With r²SCAN+rVV10, we obtain for a (111) slab in vacuum with 4 cation layers cleaved from bulk cubic HfO2 (space group P-43m) (bare slab, symmetry preserved) (remark: not checked against measurements; keeps its phase only while its symmetry is held; the k-mesh can miss a band edge) a χ (from bulk CBM, face with higher E_vac) of 2.82 eV and an electron affinity (EA) based on the bulk conduction band edge, on the side where the vacuum level is lower of 2.77 eV. With r²SCAN+rVV10, we obtain for an M-phase (P21/c) ZrO2 (111) film with 5 layers of metal ions and vacuum on both sides (each face losing 2 O per 49 Å² and gaining 2 F for every O lost) (remark: not checked against measurements; the k-mesh can miss a band edge) a depth of the bulk conduction band minimum below the mean vacuum level of the two faces of 4.32 eV.